With r²SCAN+rVV10, we obtain for MoO2Br2 adsorbed on a full inhibitor layer of (dimethylamino)trimethylsilane (bound by SiMe3(NMe2) + H* → SiC3H9* + C2H7N; 2.8 per nm²) on amorphous SiO2 with 4.1 OH per nm² (1.45 nm² cell) (remark: not checked against measurements; one patch of a glass that a learned potential made; the slab has a lower form) a molecular ΔE_ads (negative for binding) of -0.46 eV.